Computed values

harmonic transition-state theory on rev-vdW-DF2 run on surface decomposition of AlClI3* to AlClI2* + I* on the Al termination of NiAl(100) (remark: this method missed its lab check on barriers; an adsorbate has partly split) finished: log10 of the forward rate constant in s⁻¹ (200 °C) = 11.8, log10 of the forward rate constant in s⁻¹ (300 °C) = 11.8, log10 of the forward rate constant in s⁻¹ (400 °C) = 11.9
optB86b-vdW on r²SCAN geometries run on NbC in Fm-3m, gold diffusing by the vacancy mechanism, on C's site, paired with a vacancy of C (remark: not checked against measurements; activation energies built on it missed their lab check) finished: migration barrier (in all three dimensions) = 3.33 eV, top of the highest hop in which the guest moves (above the lowest guest-vacancy pair) = 3.17 eV
harmonic transition-state theory on RPBE//rev-vdW-DF2 run on scission of surface-bound CH2C(O)CC(CH)O into surface-bound CH2C(O)CCO and CH on Ir(211) predosed with O to 3.7 atoms/nm², 1.09 nm² cell finished: log10 of the forward rate constant in s⁻¹ (200 °C) = 2.5, log10 of the forward rate constant in s⁻¹ (300 °C) = 4.7, log10 of the forward rate constant in s⁻¹ (400 °C) = 6.2, log10 of the backward rate constant in s⁻¹ (300 °C, per site at unit coverages) = -0.9
DFT (r2SCAN) run on amorphous indium gallium zinc oxide with an atomic ratio of In:Ga:Zn = 1:4:1, O atom (bonded to 3 Ga; to 2 Ga without the defect; 3.00 Å from the defect) at interstitial H (charge +1; as a hydroxyl; nearest metals Zn at 2.5 Å, Ga at 2.6 Å, In at 2.6 Å, Ga at 2.8 Å and Ga at 2.8 Å) (remark: not checked against measurements; a learned potential made the glass; includes a lasting rearrangement of the glass; without the cell's charged background, about 0.2 eV higher per unit of positive charge; with the core hole its sign may differ) finished: initial-state O 1s binding-energy shift (relative to its element's mean in the defect-free film) = -0.18 eV, initial-state O 1s binding-energy shift (relative to the same atom without the defect) = 0.28 eV
HSE06 on r²SCAN geometries run on amorphous In-Ga oxide (In:Ga = 1:2), Ga atom (bonded to 4 O; to 5 O without the defect; 2.27 Å from the defect) at an O vacancy holding one H (charge +1; as H on metal; the missing O was bonded to 3 Ga; nearest metals Ga at 1.9 Å, Ga at 2.3 Å, Ga at 2.7 Å, Ga at 2.9 Å and Ga at 2.9 Å) (remark: such values missed their lab check; a learned potential made the glass) finished: quadrupole coupling C_Q of ⁷¹Ga = 25.3 MHz
DFT (r2SCAN) run on amorphous indium gallium zinc oxide with an atomic ratio of In:Ga:Zn = 2:3:1, O atom (bonded to 2 In and 1 Ga; 3.55 Å from the defect) at an O vacancy holding one H (charge +1; as H on metal; the missing O was bonded to 2 In and 2 Ga; nearest metals Ga at 1.9 Å, Ga at 2.2 Å, In at 2.4 Å, In at 2.4 Å and Zn at 3.5 Å) (remark: not checked against measurements; a learned potential made the glass; without the cell's charged background, about 0.2 eV higher per unit of positive charge; with the core hole its sign may differ) finished: initial-state O 1s binding-energy shift (relative to its element's mean in the defect-free film) = 0.23 eV, initial-state O 1s binding-energy shift (relative to the same atom without the defect) = 0.23 eV
r²SCAN+rVV10 run on otherwise clean Si(111)-2×2 with adatoms, band of the Ge-H stretch of GeH bonded to three Si (one mode per cell) at the reacting site before the step H* + H* → H2(g) (at an adatom and the nearest rest atom (Si-H and Ge-H)), 1.5 nm² cell finished: mean length of the stretching bonds = 1.539 Å, Cartesian force constant between the bond's two atoms (along the bond) = 14.9 eV/Å²
HSE06 (relaxed in HSE06) run on Cl_O defect in a-Ga-Zn-O (Ga/Zn = 5/1) (remark: a learned potential made the glass; not checked against measurements) finished: standard deviation over sites of the Fermi level, counted upwards from the conduction band minimum, at which the ion takes two electrons and parts into a neutral O vacancy and a distant ion (charge +1) = 0.34 eV